Crystal	System	Method	Remark	Result
tetragonal (P42/nmc) HfO2 with N on 3.12% of the anion sites and compensating vacancies on 1.56% of the O sites	clamped to the polar phase's (111) plane at -2% biaxial strain, in its own lowest orientation, Hf32O61N2 cell	PBEsol	the same calculation in r2SCAN+rVV10 missed its lab check; the tetragonal cell is distorted, and is tetragonal only on average	⟨ε^S⟩, static relative permittivity 42.2; static ε^S_33 in the film frame, fourfold axis at ~55° to the film normal 46.4; lowest principal static dielectric constant at constant strain 20.7; intermediate principal static dielectric constant at constant strain 37.1; largest principal static ε_r at constant strain 68.7
In-doped polar orthorhombic HfO2 (Pca2₁) with In on 18.8% of cation sites and charge-compensating vacancies on 4.69% of O sites	stress-free, one quasi-random Hf26In6O61 cell	HSE06	the polar phase is strongly distorted	⟨ε^S⟩, static relative permittivity 23.0; long-axis (a) static dielectric constant, strain-clamped 20.1; ε_b at fixed strain (static) 22.9; κ along the polar axis c (static, fixed strain) 26.1
ZrO2:La,Ta (12.5 and 12.5 cat%, respectively) in the monoclinic P21/c phase	stress-free, one quasi-random Zr24La4Ta4O64 cell	PBEsol	-	⟨ε^S⟩, static relative permittivity 23.3; lowest principal static dielectric constant at constant strain 18.4; intermediate principal static dielectric constant at constant strain 24.5; largest principal static ε_r at constant strain 27.1
polar orthorhombic (Pca21) ZrO2	(001) film at +2% biaxial strain	LDA	not checked against measurements	⟨ε^S⟩, static relative permittivity 26.7; ε_⊥ (static, normal to the film plane, fixed strain) 27.0; direction-averaged optical permittivity 5.51; long-axis (a) static dielectric constant, strain-clamped 22.7; ε_b at fixed strain (static) 30.3; κ along the polar axis c (static, fixed strain) 27.0
Pr-doped m-ZrO2 (P21/c), 6.25 cat% Pr, with 1.56% compensating O vacancies	stress-free, one quasi-random Zr30Pr2O63 cell	PBEsol	-	⟨ε^S⟩, static relative permittivity 21.1; lowest principal static dielectric constant at constant strain 17.4; intermediate principal static dielectric constant at constant strain 22.1; largest principal static ε_r at constant strain 23.8
Dy-doped polar orthorhombic ZrO2 (Pca2₁) with Dy on 6.25% of cation sites and charge-compensating vacancies on 1.56% of O sites	stress-free, one quasi-random Zr30Dy2O63 cell	HSE06	-	⟨ε^S⟩, static relative permittivity 25.1; long-axis (a) static dielectric constant, strain-clamped 21.0; ε_b at fixed strain (static) 26.4; κ along the polar axis c (static, fixed strain) 28.0
Sr-doped polar orthorhombic Hf0.5Zr0.5O2 (Pca2₁) with Sr on 9.38% of cation sites and charge-compensating vacancies on 4.69% of O sites	stress-free, one quasi-random Zr15Hf14Sr3O61 cell	HSE06	-	⟨ε^S⟩, static relative permittivity 24.3; long-axis (a) static dielectric constant, strain-clamped 21.1; ε_b at fixed strain (static) 24.5; κ along the polar axis c (static, fixed strain) 27.2
Ba- and Mo-codoped o-HfO2 (Pca2₁), Ba at 6.25% and Mo at 6.25% of the cation sublattice	stress-free, one quasi-random Hf28Ba2Mo2O64 cell	PBEsol	-	⟨ε^S⟩, static relative permittivity 29.2; long-axis (a) static dielectric constant, strain-clamped 23.7; ε_b at fixed strain (static) 33.3; κ along the polar axis c (static, fixed strain) 30.5
polar orthorhombic (Pca21) ZrO2 with Zn on 3.12% of the cation sites and W on 3.12% of the cation sites	stress-free, one quasi-random Zr30ZnWO64 cell	LDA	-	⟨ε^S⟩, static relative permittivity 25.5; long-axis (a) static dielectric constant, strain-clamped 22.0; ε_b at fixed strain (static) 27.8; κ along the polar axis c (static, fixed strain) 26.7
Gd-doped polar orthorhombic Hf0.5Zr0.5O2 (Pca2₁) with Gd on 12.5% of cation sites and charge-compensating vacancies on 3.12% of O sites	(001) film at 0% biaxial strain, one quasi-random Hf14Zr14Gd4O62 cell	r2SCAN	not checked against measurements	⟨ε^S⟩, static relative permittivity 24.6; ε_⊥ (static, normal to the film plane, fixed strain) 27.8; direction-averaged optical permittivity 4.73; long-axis (a) static dielectric constant, strain-clamped 20.9; ε_b at fixed strain (static) 25.0; κ along the polar axis c (static, fixed strain) 27.8
tetragonal (P42/nmc) HfO2 with Y on 6.25% of the cation sites, Ti on 3.12% of the cation sites and compensating vacancies on 1.56% of the O sites	stress-free, one quasi-random Hf29Y2TiO63 cell	LDA	the same calculation in r2SCAN+rVV10 missed its lab check	⟨ε^S⟩, static relative permittivity 37.6; lowest principal static dielectric constant at constant strain 22.5; intermediate principal static dielectric constant at constant strain 42.3; largest principal static ε_r at constant strain 47.9
Be-doped polar orthorhombic Hf0.5Zr0.5O2 (Pca2₁) with Be on 3.12% of cation sites and charge-compensating vacancies on 1.56% of O sites	(001) film at -2% biaxial strain, one quasi-random Zr16Hf15BeO63 cell	PBEsol	not checked against measurements	⟨ε^S⟩, static relative permittivity 22.6; ε_⊥ (static, normal to the film plane, fixed strain) 24.7; direction-averaged optical permittivity 5.25; long-axis (a) static dielectric constant, strain-clamped 19.4; ε_b at fixed strain (static) 23.8; κ along the polar axis c (static, fixed strain) 24.7
Sc-doped polar orthorhombic Hf0.5Zr0.5O2 (Pca2₁) with Sc on 6.25% of cation sites and charge-compensating vacancies on 1.56% of O sites	(001) film at 0% biaxial strain, one quasi-random Hf15Zr15Sc2O63 cell	LDA	not checked against measurements	⟨ε^S⟩, static relative permittivity 22.6; ε_⊥ (static, normal to the film plane, fixed strain) 23.7; direction-averaged optical permittivity 5.28; long-axis (a) static dielectric constant, strain-clamped 19.9; ε_b at fixed strain (static) 24.2; κ along the polar axis c (static, fixed strain) 23.7
monoclinic (P21/c) ZrO2 with La on 6.25% of the cation sites and Nb on 6.25% of the cation sites	stress-free, one quasi-random Zr28La2Nb2O64 cell	r2SCAN	-	⟨ε^S⟩, static relative permittivity 22.4; lowest principal static dielectric constant at constant strain 17.9; intermediate principal static dielectric constant at constant strain 23.4; largest principal static ε_r at constant strain 25.8
monoclinic (P21/c) HfO2 with Al on 12.5% of the cation sites and compensating vacancies on 3.12% of the O sites	clamped to the polar phase's (111) plane at -2% biaxial strain, in its own lowest orientation, one quasi-random Hf28Al4O62 cell	LDA	not checked against measurements	⟨ε^S⟩, static relative permittivity 18.4; clamped out-of-plane static permittivity, long axis ≈55° and twofold axis ≈55° from the film normal, normal within its acute angle 18.1; direction-averaged optical permittivity 4.77; lowest principal static dielectric constant at constant strain 14.2; intermediate principal static dielectric constant at constant strain 18.7; largest principal static ε_r at constant strain 22.5
polar orthorhombic (Pca21) ZrO2 with uncompensated vacancies on 3.12% of the O sites	(111) film at 0% biaxial strain, Zr32O62 cell	LDA	not checked against measurements	⟨ε^S⟩, static relative permittivity 24.5; ε_⊥ (static, normal to the film plane, fixed strain) 24.8; direction-averaged optical permittivity 6.09; long-axis (a) static dielectric constant, strain-clamped 21.7; ε_b at fixed strain (static) 26.5; κ along the polar axis c (static, fixed strain) 25.2
Hf0.25Zr0.75O2 in the monoclinic P21/c structure with 1.56% O-site vacancies, uncompensated	stress-free, one quasi-random Zr24Hf8O63 cell	r2SCAN	not checked against measurements	⟨ε^S⟩, static relative permittivity 19.4; direction-averaged optical permittivity 4.96; lowest principal static dielectric constant at constant strain 15.9; intermediate principal static dielectric constant at constant strain 20.3; largest principal static ε_r at constant strain 22.1
Ga-doped polar orthorhombic Hf0.5Zr0.5O2 (Pca2₁) with Ga on 12.5% of cation sites and charge-compensating vacancies on 3.12% of O sites	(111) film at 0% biaxial strain, one quasi-random Hf14Zr14Ga4O62 cell	LDA	not checked against measurements	⟨ε^S⟩, static relative permittivity 24.9; ε_⊥ (static, normal to the film plane, fixed strain) 27.8; direction-averaged optical permittivity 5.16; long-axis (a) static dielectric constant, strain-clamped 20.2; ε_b at fixed strain (static) 24.8; κ along the polar axis c (static, fixed strain) 29.7
Yb-doped m-Hf0.5Zr0.5O2 (P21/c), 6.25 cat% Yb, with 1.56% compensating O vacancies	stress-free, one quasi-random Hf15Zr15Yb2O63 cell	PBEsol	-	⟨ε^S⟩, static relative permittivity 19.1; lowest principal static dielectric constant at constant strain 16.0; intermediate principal static dielectric constant at constant strain 19.9; largest principal static ε_r at constant strain 21.4
Mg-doped m-ZrO2 (P21/c), 9.38 cat% Mg, with 4.69% compensating O vacancies	stress-free, one quasi-random Zr29Mg3O61 cell	r2SCAN+rVV10	-	⟨ε^S⟩, static relative permittivity 18.5; lowest principal static dielectric constant at constant strain 16.3; intermediate principal static dielectric constant at constant strain 18.7; largest principal static ε_r at constant strain 20.4
tetragonal (P42/nmc) HfO2 co-doped with Gd on 6.25% and Sc on 6.25% of the cation sites, with compensating vacancies on 3.12% of the O sites	stress-free, one quasi-random Hf28Gd2Sc2O62 cell	PBEsol	the same calculation in r2SCAN+rVV10 missed its lab check; the tetragonal cell is distorted, and is tetragonal only on average	⟨ε^S⟩, static relative permittivity 27.0; lowest principal static dielectric constant at constant strain 23.1; intermediate principal static dielectric constant at constant strain 27.2; largest principal static ε_r at constant strain 30.9
Y-doped tetragonal (P42/nmc) HfO2 with Y on 6.25% of cation sites and compensating vacancies on 1.56% of O sites	clamped to the polar phase's (111) plane at 0% biaxial strain, in its own lowest orientation, one quasi-random Hf30Y2O63 cell	LDA	the same calculation in r2SCAN+rVV10 missed its lab check	⟨ε^S⟩, static relative permittivity 41.5; static ε^S_33 in the film frame, fourfold axis at ~55° to the film normal 32.6; lowest principal static dielectric constant at constant strain 20.1; intermediate principal static dielectric constant at constant strain 38.1; largest principal static ε_r at constant strain 66.3
Hf0.5Zr0.5O2 in the polar orthorhombic Pca2_1 phase	(001) film at -3% biaxial strain, one quasi-random Hf16Zr16O64 cell	r2SCAN	not checked against measurements	⟨ε^S⟩, static relative permittivity 21.3; ε_⊥ (static, normal to the film plane, fixed strain) 23.2; direction-averaged optical permittivity 4.90; long-axis (a) static dielectric constant, strain-clamped 18.6; ε_b at fixed strain (static) 22.1; κ along the polar axis c (static, fixed strain) 23.2
polar orthorhombic (Pca21) Hf0.5Zr0.5O2 with Ge on 6.25% of the cation sites	(111) film at -1% biaxial strain, one quasi-random Hf15Zr15Ge2O64 cell	r2SCAN+rVV10	not checked against measurements	⟨ε^S⟩, static relative permittivity 23.7; ε_⊥ (static, normal to the film plane, fixed strain) 25.5; direction-averaged optical permittivity 4.85; long-axis (a) static dielectric constant, strain-clamped 19.1; ε_b at fixed strain (static) 25.5; κ along the polar axis c (static, fixed strain) 26.4